Computed values

We ran HSE06 hybrid DFT on the (10-10) surface of ZrCuAl (P-62m) (5.7 Å film) and found that its calculated energy gap is 0.00 eV.

When the point defect Cu(Zn) (site 3 of 6) in BeZn₆S₄Te₃ (#8) (sublattice concentration 1/12) is calculated with HSE06 hybrid DFT (remark: doubtful), the net magnetic moment of the simulation cell (spin only) is 0.000 μ_B and the maximum spin magnetic moment on a single atom is 0.000 μ_B.

We ran r²SCAN+rVV10 on the point defect Co(Ti) in 1T-titanium(IV) selenide (sublattice concentration 1/9) and found that its density of states within about 0.4 eV of the Fermi energy is 0.240 states/eV per atom.

We ran DFT-LDA on Zr₃Ni (#63) and found that its density of states within about 0.2 eV of the Fermi energy is 1.137 states/eV per atom.

When Ti₂MoAu (#225) is calculated with EAM (force field), the lowest zone-center optical phonon frequency (negative if imaginary) is 128.8 cm⁻¹.

We ran BEEF-vdW on the neutral point defect Nᵢ in BaAuZnIn (#160) (32-atom supercell) and found that its density of states within about 0.4 eV of the Fermi energy is 0.557 states/eV per atom.

When MnCo8 (I4/mmm) is calculated with PET-OMat-S (machine-learned potential), the G_Hill is 77.31 GPa, the aggregate Young's modulus Y (VRH) is 198.9 GPa, the C11 is 279.3 GPa, the C12 is 65.70 GPa, the C13 is 124.6 GPa and the C33 is 208.1 GPa.

We ran PET-OMat-S (machine-learned potential) on VCuAu (#40) and found that its elastic Debye temperature θD is 268.8 K.

When AgBC₄N₄ (silver tetracyanoborate) (#215) is calculated with HSE06 hybrid DFT, the calculated maximum gap around the Fermi energy is 5.828 eV and the calculated ε(lowest unoccupied) − ε(highest occupied) is 5.828 eV.

We ran DFT (PBEsol) on Sr₂Ga₃ (#43) and found that its calculated energy gap is 0.00 eV.

We ran r2SCAN meta-GGA on a (10-10) slab of Pb₄S₂SeTe (#166) (6.2-Å-thick slab) and found that its specific surface energy is 0.39 J/m^2.

When the point defect Cd(Zn) in Cu₂ZnSnS₄ (copper zinc tin sulphide) (#121) (sublattice concentration 1/4) is calculated with SCAN0, the calculated maximum gap around the Fermi energy is 1.995 eV and the calculated ε(lowest unoccupied) − ε(highest occupied) is 1.995 eV.